Simulation summary

According to r2SCAN meta-GGA, MgIr3Al2 in Cmmm has a magnetic moment of 0.0 μB/atom.
According to HSE06 hybrid DFT, monoclinic potassium tetracyanopalladate(II) in C2/m has a magnetic moment of 0.0 μB/atom.
At the r2SCAN meta-GGA level, LiSr2SbO in P4/mmm shows a magnetic moment of 0.0 μB/atom.
At the r2SCAN+rVV10 level, cubic K2AgPBr6 in Fm-3m shows a magnetic moment of 0.0 μB/atom.